According to PBEsol, cubic InFe$_2$U [Fm-3m] (remark: doubtful) has an electronic DOS in a window of about ±0.2 eV centered on the Fermi energy of 1.619 states/eV per atom, an average band velocity magnitude at E$_F$ of 1.656 10⁵ m/s, a spin polarisation near the Fermi level of 31.09 % and a maximum site-projected spin moment of 1.369 Bohr magnetons.

According to TASK, tetragonal Pt$_4$FeMn$_3$ [P4/mmm] (lattice fixed to that of Mn$_3$FeCo$_4$) has an electronic DOS in a window of about ±0.2 eV centered on the Fermi energy of 0.548 states/eV per atom, a spin polarisation near the Fermi level of -61.79 % and a maximum site-projected spin moment of 3.930 Bohr magnetons.

At the r2SCAN level, kotulskite (palladium monotelluride) shows an electronic DOS in a window of about ±0.2 eV centered on the Fermi energy of 0.517 states/eV per atom, an average band velocity magnitude at E$_F$ of 5.780 10⁵ m/s, a Hill-averaged shear modulus G$_H$ of 19.20 GPa, an E$_{Hill}$ of 54.29 GPa, an elastic modulus C$_{11}$ of 137.6 GPa and an elastic modulus C$_{12}$ of 104.9 GPa.

According to PBEsol, trigonal InNi$_2$PdSb [P3m1] has an electronic DOS in a window of about ±0.2 eV centered on the Fermi energy of 0.534 states/eV per atom, a Hill-averaged shear modulus G$_H$ of 50.77 GPa, an E$_{Hill}$ of 136.0 GPa, an elastic modulus C$_{11}$ of 216.0 GPa, an elastic modulus C$_{12}$ of 139.0 GPa and an elastic modulus C$_{13}$ of 80.91 GPa.

According to rMS-RPBEl, Hf2Mn [I4/mmm] (on the lattice of Ta2Mn) has an electronic DOS in a window of about ±0.2 eV centered on the Fermi energy of 0.925 states/eV per atom and an average band velocity magnitude at E$_F$ of 3.467 10⁵ m/s.

According to OFR2, orthorhombic Pt$_3$V$_2$ [Immm] (+3% equibiaxial strain in (100), other strain components zero) has an electronic DOS in a window of about ±0.2 eV centered on the Fermi energy of 0.862 states/eV per atom.

At the HSE06 level, cubic CoRhMnGe [F-43m] (uniaxial strain ∥ [111]: +1%) shows an electronic DOS in a window of about ±0.2 eV centered on the Fermi energy of 0.251 states/eV per atom, a spin polarisation near the Fermi level of 40.82 % and a maximum site-projected spin moment of 3.865 Bohr magnetons.

According to PBEsol, tetragonal Pb$_4$AlCu$_3$Ca$_2$ [P-4m2] has an electronic DOS in a window of about ±0.2 eV centered on the Fermi energy of 0.340 states/eV per atom.

According to HSE06, ScAgNiGa [P63mc] has an electronic DOS in a window of about ±0.2 eV centered on the Fermi energy of 0.361 states/eV per atom.

According to PBEsol, Sc5PSe4 [I4/m] (+1.6% uniaxial strain along [100]) has an electronic DOS in a window of about ±0.2 eV centered on the Fermi energy of 0.513 states/eV per atom, an E(ε) − E(0) of 2.068 meV per atom and a uniaxial tensile stress (negative in compression) of 2.143 GPa.

At the HSE06 level, tetragonal IrNb$_4$Ti$_5$ [P4/mmm] (remark: doubtful: it relaxed to a cell whose proportions differ from the given one's by over 8%) shows an electronic DOS in a window of about ±0.2 eV centered on the Fermi energy of 1.066 states/eV per atom.

At the PBEsol level, A15 trivanadium silicide shows an electronic DOS in a window of about ±0.2 eV centered on the Fermi energy of 1.526 states/eV per atom.

At the OFR2 level, monoclinic BiNb$_2$S$_6$ [C2/m] shows an electronic DOS in a window of about ±0.2 eV centered on the Fermi energy of 0.157 states/eV per atom.

At the vdW-DF3-opt1 level, tetragonal Hf$_2$Ge [I4/mcm] (uniaxial strain ∥ [110]: +1.5%) shows an electronic DOS in a window of about ±0.2 eV centered on the Fermi energy of 0.414 states/eV per atom, an E(ε) − E(0) of 2.400 meV per atom and a uniaxial tensile stress (negative in compression) of 3.081 GPa.

According to PBEsol, tetragonal Al$_5$RuTi [P4/mmm] ((001)-plane biaxial strain: -2%) has an electronic DOS in a window of about ±0.2 eV centered on the Fermi energy of 0.384 states/eV per atom, an E(ε) − E(0) of 8.890 meV per atom and a ⟨σ$_∥$⟩ (tension positive) of -4.530 GPa.

At the LDA level, orthorhombic Ti$_3$TaSi$_2$ [Fmm2] (remark: doubtful: the average over energy may be far from the value at the Fermi level itself, and can even change the other way) shows an electronic DOS in a window of about ±0.2 eV centered on the Fermi energy of 0.549 states/eV per atom.

At the HSE06 level, Mn4Ni5 [I4/mmm] (remark: not the ground state; doubtful) shows an electronic DOS in a window of about ±0.2 eV centered on the Fermi energy of 0.506 states/eV per atom.

At the PBEsol+SOC level, L21 GaCo$_2$Fe (at 3 GPa) shows an electronic DOS in a window of about ±0.2 eV centered on the Fermi energy of 0.318 states/eV per atom, a maximum site-projected spin moment of 2.718 Bohr magnetons and a max. abs. orbital moment on a single atom of 0.051 Bohr magnetons.

According to PBEsol, orthorhombic PbSiCSn [Pmm2] (lattice fixed to that of GeSiCSn) has an electronic DOS in a window of about ±0.2 eV centered on the Fermi energy of 0.303 states/eV per atom.

According to OFR2, hexagonal molybdenum monocarbide [P6$_3$/mmc] has an electronic DOS in a window of about ±0.2 eV centered on the Fermi energy of 0.340 states/eV per atom, an average band velocity magnitude at E$_F$ of 3.487 10⁵ m/s and a total energy with respect to the WC structure type of 203.5 meV per atom.

At the LAK level, tetragonal VMo$_2$Si$_2$ [P4/mbm] ((001)-plane biaxial strain: -1.2%) shows an electronic DOS in a window of about ±0.2 eV centered on the Fermi energy of 0.650 states/eV per atom.

At the PBEsol level, Sc2Au [I4/mmm] shows an electronic DOS in a window of about ±0.2 eV centered on the Fermi energy of 1.858 states/eV per atom, an average band velocity magnitude at E$_F$ of 2.100 10⁵ m/s, a Hill-averaged shear modulus G$_H$ of 28.32 GPa, an E$_{Hill}$ of 75.83 GPa, an elastic modulus C$_{11}$ of 111.5 GPa and an elastic modulus C$_{12}$ of 66.68 GPa.

According to rSCAN, B2 nickel monoaluminide has an electronic DOS in a window of about ±0.2 eV centered on the Fermi energy of 0.404 states/eV per atom and an average band velocity magnitude at E$_F$ of 7.511 10⁵ m/s.

According to LDA, monoclinic Au$_3$Ni$_2$La$_2$ [C2/m] has an electronic DOS in a window of about ±0.2 eV centered on the Fermi energy of 0.515 states/eV per atom.

At the PBEsol level, MoRu4Cu [I422] shows an electronic DOS in a window of about ±0.2 eV centered on the Fermi energy of 1.261 states/eV per atom.

According to r2SCAN, Cd2LaInSi [I4mm] has an electronic DOS in a window of about ±0.2 eV centered on the Fermi energy of 0.515 states/eV per atom.

According to BEEF-vdW, tetragonal CuPdZr$_2$ [P4/mmm] (uniaxial strain ∥ [110]: -1%) has an electronic DOS in a window of about ±0.2 eV centered on the Fermi energy of 1.182 states/eV per atom, an average band velocity magnitude at E$_F$ of 3.018 10⁵ m/s, an E(ε) − E(0) of 0.434 meV per atom and a uniaxial tensile stress (negative in compression) of -0.810 GPa.

At the PBEsol level, cubic GaWF$_6$ [F-43m] shows an electronic DOS in a window of about ±0.2 eV centered on the Fermi energy of 1.743 states/eV per atom.

According to PBEsol, monoclinic TiRuBi$_2$O$_6$ [C2/m] (at 16 GPa) has an electronic DOS in a window of about ±0.2 eV centered on the Fermi energy of 0.356 states/eV per atom.

According to PBEsol, TiSi3TaC5 [P3m1] has an electronic DOS in a window of about ±0.2 eV centered on the Fermi energy of 0.306 states/eV per atom.

At the WC level, Hf2CSe [P63/mmc] (+0.8% biaxial strain in the (0001) plane) shows an electronic DOS in a window of about ±0.2 eV centered on the Fermi energy of 0.178 states/eV per atom.

According to r2SCAN, Y5NiSe4 [I4/m] (+2.4% biaxial strain in the (001) plane) has an electronic DOS in a window of about ±0.2 eV centered on the Fermi energy of 0.720 states/eV per atom, an E(ε) − E(0) of 12.91 meV per atom and a ⟨σ$_∥$⟩ (tension positive) of 3.265 GPa.